Calculated properties

Crystal; Space group; Case; Method; Remark; Isotropic hyperfine coupling constant of ⁶⁷Zn [MHz]; b(⁶⁷Zn) (hyperfine convention A∥ = a + 2b) [MHz]
wurtzite ZnO; P63mc; S on O's site next to a vacancy of Zn, charge +1, spin 1/2, about C1 symmetry, nucleus: Zn with 4 O at 1.94 to 1.98 Å, 3.57 Å from the atom with the most spin; HSE06; the isotropic part lacks core polarization; -6.61; 0.91